First-principles data

[harmonic transition-state theory on r2SCAN+rVV10//rev-vdW-DF2] reaction Si2H6* → 2 SiH3* on Si-terminated tetragonal WSi2(112) precovered with 4.0 N(CH3)2 per nm², 1.24 nm² cell (remark: the same calculation in rev-vdW-DF2 missed its lab check on clean surfaces' barriers; DFT didn't follow the whole path): log10 of the forward rate constant in s⁻¹ at 200 °C = -1.5, log10 of the forward rate constant in s⁻¹ at 300 °C = 0.5, log10 of the forward rate constant in s⁻¹ at 400 °C = 2.0, lg(k_rev/s⁻¹) at 300 °C, site-normalised, unit coverages = -4.1, log₁₀ of the reaction probability per gas-surface collision at 300 °C, without blocking by the layer = -12.0
[r2SCAN+rVV10] α-cristobalite SiO2(101) with 4.9 single silanols per nm², reaction La-O-H* + TiCl4 → La-O-TiCl3* + HCl (next cycle's ligand exchange; following O-H* + LaCp3 → O-La(C5H5)2* + CpH and then O-La(C5H5)2* + H2O → O-La(C5H5)(OH)* + CpH and then O-La(C5H5)(OH)* + H2O → O-La(OH)2* + CpH; the grafted La is bonded to two O and two OH of the surface), 1.63 nm² cell (remark: the starting surface has a lower form): ΔE_ZPE for the forward barrier from the adsorbed state = -0.13 eV, zero-point energy correction to the transition-state energy relative to the separated reactants = -0.07 eV, ZPE correction to the pre-reaction adsorption energy = 0.07 eV, ZPE(separated products) − ZPE(separated reactants) = -0.07 eV
[r2SCAN+rVV10//rev-vdW-DF2] CH3CH2CH2* → CH3CHCH2* + H* on Al/Ru-terminated RuAl(110) (remark: not checked against measurements; the slab's lower magnetic state isn't used): reaction energy with each species adsorbed separately = -0.51 eV
[r2SCAN on HSE06 geometries] rutile titanium(IV) oxide in P42/mnm, Ir dopant on a Ti site (Ir_Ti), charge +1, spin 1, about D2h symmetry, nucleus: O with 1 Ir at 1.91 Å and 2 Ti at 2.04 to 2.05 Å, 1.91 Å from the atom with the most spin, mean of 2 alike (remark: in a test radical the isotropic part was over 25% off the all-electron value): isotropic part of the ¹⁷O hyperfine tensor = -10.2 MHz, uniaxial hyperfine constant b of the oxygen-17 nucleus (A∥ = a + 2b) = -7.34 MHz